{"formula": "tetragonal TlSn2I5", "sg": "I4/mcm, No. 140", "xc": "r2SCAN+rVV10", "holes' distance to the next band at their edge [eV]": 0.19, "electrons' least distance to the next band, among the states near their edge [eV]": 0.65, "holes' least distance to the next band, among the states near their edge [eV]": 0.00, "mean mass of the heavier carrier [mₑ]": 1.14, "contrast between the electrons' and the holes' directions": 9.0}